LDA run on Ba2CaScTi2O9 (P-3m1) finished: density of states within about 0.4 eV of the Fermi level = 0.486 states/eV per atom
OFR2 run on Ta4MnRu (Pmmn) finished: density of states within about 0.4 eV of the Fermi level = 0.577 states/eV per atom